rev-vdW-DF2 run on Si(111), with one H on each top Si atom, band of the Si-H stretch of SiH bonded to three Si (the lower in wavenumber of 2 such; 2 modes per cell) at the reacting site after the step Si-H* + Hf(NEtMe)4 → Si-Hf(NEtMe)3* + HNEtMe, 1.2 nm² cell (remark: the product may have lower forms) finished: harmonic wavenumber (intensity-weighted mean) = 2043 cm-1
RPBE at r2SCAN's lattice run on monoclinic HfO2 [P21/c], Sc on Hf's site next to interstitial H, charge 0, C1 symmetry, local vibrational mode: the 3rd highest of 3, a bend or wag of H across its bond to O (remark: may lie within the host's longitudinal optical band) finished: harmonic wavenumber = 846 cm-1
r2SCAN+rVV10 run on amorphous SiO2 with 4.1 Si-CH3 per nm², band of the antisymmetric deformation of CH3 bonded to Si (12 modes per cell), computational cell 1.5 nm² in area (remark: such values missed their lab check in r2SCAN+rVV10; one small patch, and a learned potential made the glass) finished: harmonic wavenumber (intensity-weighted mean) = 1457 cm-1, harmonic wavenumber with D in place of H = 1052 cm-1
r2SCAN+rVV10 run on β-Si3N4(10-10) with 4.5 NH2 and 4.5 NH per nm², band of the rock of NH2 bonded to Si (6 modes per cell), 1.3 nm² cell (remark: such values missed their lab check in r2SCAN+rVV10) finished: harmonic wavenumber (intensity-weighted mean) = 945 cm-1, harmonic wavenumber with D in place of H = 731 cm-1
PBEsol at r2SCAN's lattice run on 4H-SiC [P63mc], vacancy of C next to interstitial H, 4H polytype, charge -1, C1 symmetry, local vibrational mode: the 2nd highest of 2, a bend or wag of H across its bonds to Si and Si finished: harmonic wavenumber (96-site cell) = 1016 cm-1
HSE06 at r2SCAN's lattice run on sapphire (Al2O3), O_i–C_Al, charge -1, C1 symmetry, local vibrational mode: the 3rd highest of 3 (remark: its lab check passed, but had no case like this) finished: harmonic wavenumber = 996 cm-1